At the DFT-r2SCAN level, Ca15PdS16 (I4/mmm, No. 139) (without spin polarization) shows an atomic volume of 22.8 Å^3/atom.

At the DFT-r2SCAN level, full-Heusler AlAu2Sc shows an atomic volume of 17.6 Å^3/atom.

According to DFT-r2SCAN, ScAu4 (I4/m) has an atomic volume of 17.7 Å^3/atom.

At the r²SCAN+rVV10 level, La2SnTe (P4/mmm, No. 123) shows an atomic volume of 34.6 Å^3/atom.